Computed values

yttrium indium aluminum oxide (YInAl₂O₆) in #164 was studied in PBEsol (remark: without LO-TO splitting), where its highest-frequency Γ mode without LO–TO splitting equals 800 1/cm.